First-principles data

When the (11-20) surface of Hf2PtNiGe2 (R3m) (6.3 Å thick layer) is calculated with GGA-PBE, the computed band gap E_g is 0.00 eV.

We ran rev-vdW-DF2 on Nb substituting for Ta in ZrTaTe4 (P-3m1) (1 in 4) and found that its lattice constant a is 3.790 angstrom, its c-axis lattice parameter is 13.48 angstrom, its average distance from the dopant site to its 6 nearest neighbors is 2.827 angstrom and its change in average atomic volume is -0.281 %.

When a 2D sheet of PbO (lead(II) oxide) (Pmn21) (1-layer slab) is calculated with PBE+D3(BJ), the heat of formation is -1.03 eV atom⁻¹.

We ran HSE on the (100) surface of InBAlAs3 (Imm2) (9.6 Å film) and found that its computed band gap E_g is 0.00 eV.

We ran GGA-PBE on the (10-10) surface of epsilon-tantalum nitride (P-62m) (10.6 Å thick layer) and found that its N(E) within ~0.2 eV of E_F is 0.447 states/eV per atom.

When a neutral Sc vacancy in LaSc2S4I (P4/mmm) (32-atom cell) is calculated with GGA-PBEsol (remark: doubtful), the total magnetization of the cell is 0.000 μB and the maximum local spin moment is 0.000 μB.

When the (010) surface of MgZn2O3 (Imm2) (19.6 Å thick layer) is calculated with GGA-PBE, the γ_surf is 0.90 J m⁻².

When the (110) surface of rock-salt indium nitride (6.6 Å thick layer) is calculated with r²SCAN, the work function φ is 4.53 eV.